Calculated properties

Q: What does DFT (r2SCAN) give for CoNi₂Zn₃ (Cmmm, No. 65)?
A: The magnetic moment is 0.24 μB per atom.

Q: What does r²SCAN+U give for YVF7 (P21/c)?
A: The magnetic moment is 0.11 μB per atom.

Task: estimate the DFT (r2SCAN) result for Y2ScIn (P21/m).
Answer: magnetic moment 0.00 μB per atom

Task: estimate the r²SCAN+rVV10 result for GdTe₂ (gadolinium ditelluride) (P4/nmm, No. 129).
Answer: magnetic moment 0.00 μB per atom

Task: estimate the DFT (r2SCAN) result for Ti₆AgBi₂ (P6̄2m, No. 189).
Answer: magnetic moment 0.00 μB per atom

Q: What does r²SCAN+U give for AcNiTcO₆ (P312, No. 149)?
A: The magnetic moment is 0.22 μB per atom.

Task: estimate the r²SCAN+U result for Fr₂LiMoF₆ (Fm3̄m, No. 225).
Answer: magnetic moment 0.30 μB per atom

Task: estimate the r²SCAN+rVV10 result for Rb3AgMg2Br9 (P-3m1).
Answer: magnetic moment 0.07 μB per atom

Task: estimate the DFT (r2SCAN) result for NiRhP₆ (C2/m, No. 12).
Answer: magnetic moment 0.03 μB per atom

Task: estimate the r²SCAN+rVV10 result for BaSc₂P₂ (I4/mmm, No. 139).
Answer: magnetic moment 0.00 μB per atom

Q: What does r²SCAN+rVV10 give for Na2TlNpBr8 (P2/m)?
A: The magnetic moment is 0.00 μB per atom.

Task: estimate the DFT (r2SCAN) result for Ce₂Pd₃Si₃ (Pmmn, No. 59).
Answer: magnetic moment 0.00 μB per atom

Task: estimate the r²SCAN+rVV10 result for C₆H₁₄Cl₅MoN₂O₂ (P1̄, No. 2).
Answer: magnetic moment 0.00 μB per atom

Q: What does DFT (r2SCAN) give for MnRh₄Al₃ (I4/mmm, No. 139)?
A: The magnetic moment is 0.58 μB per atom.

Q: What does DFT (r2SCAN) give for Sc4NS (C2/m)?
A: The magnetic moment is 0.00 μB per atom.

Task: estimate the r²SCAN+rVV10 result for Ba5InTe6 (C2/m).
Answer: magnetic moment 0.00 μB per atom